Simulation summary

SnAg2SrS4 [I222, no. 23] was studied in DD-RSH-CAM with spin-orbit coupling, where its theoretical excess of the least direct gap over the band gap by DD-RSH-CAM equals 0.85 eV. Within phonons at Γ and the response to a field (r2SCAN+rVV10), AlInCdTe4 [I-4, no. 82] is found to have a static permittivity, as AMSET was given it of 10.7 and a polar phonon's effective energy of 21 meV. Sn2Te3 [R-3m, no. 166] was studied in Boltzmann equation in r2SCAN+rVV10, where its share of the lattice thermal conductivity that is tunnelling between modes at 300 K by the Boltzmann equation in r2SCAN equals 4.23 % and its mean width of the phonons, as a share of their frequency, in r2SCAN with dispersion forces at 300 K equals 1.9 %. GaRhSr2 [R3m, no. 160] was studied in r2SCAN, from the optical spectrum, where its plasma energy of the free electrons equals 3.84 eV. monoclinic LaTaO4 [P21/c] was studied in MPB, on r2SCAN with the gap of HSE06, where its least pitch of two waveguides at 633 nm equals 988 nm. TmVO4 [I41/amd] was studied in r²SCAN, where its bulk modulus equals 153 GPa. Within r²SCAN, Cu2ZnSiTeS3 [Cm] is found to have a static dielectric constant of 10.2. Within HSE, ZnErRbSe3 [Cmcm, no. 63] is found to have a lattice thermal conductivity along a at 300 K by the Boltzmann equation in HSE06 of 1.86 W/(m K), a lattice thermal conductivity along b at 300 K by the Boltzmann equation in HSE06 of 0.35 W/(m K), a lattice thermal conductivity along c at 300 K by the Boltzmann equation in HSE06 of 1.05 W/(m K), a free path beyond which half of the heat is carried at 300 K by the Boltzmann equation in HSE06 of 10.9 nm, a mean lattice thermal conductivity with one isotope of each element at 300 K by the Boltzmann equation in HSE06 of 1.10 W/(m K) and a share of the heat-carrying phonons' scattering that is by four-phonon collisions at 300 K by the Boltzmann equation in HSE06 of 21.0 %. HfCuCsSe3 [Cmcm, no. 63] was studied in Boltzmann equation in the hybrid HSE06, where its share of the lattice thermal conductivity that is tunnelling between modes in HSE06 at 300 K equals 10.55 %, its ratio of the best direction's lattice thermal conductivity to the worst's at 300 K by the Boltzmann equation in HSE06 equals 4.66, its lattice thermal conductivity in its worst direction at 300 K by the Boltzmann equation in HSE06 equals 0.44 W/(m K), its mean width of the phonons, as a share of their frequency, in HSE06 at 300 K equals 3.9 % and its mean lattice thermal conductivity at 300 K by the Boltzmann equation in HSE06 equals 1.37 W/(m K). Within HSE, HfLi2N2 [P-3m1, no. 164] is found to have a theoretical band gap of 2.94 eV. Within Boltzmann equation in PBEsol, double perovskite Ba2MnWO6 [Fm-3m] (temperature: 300) is found to have a mean width of the phonons, as a share of their frequency, at 300 K by the Boltzmann equation in PBEsol of 4.95 % and a share of the lattice thermal conductivity that is tunnelling between modes at 300 K by the Boltzmann equation in PBEsol of 18.49 %. SnAg2Cl6 [R-3, no. 148] was studied in HSE, where its formation energy equals -0.86 eV/atom.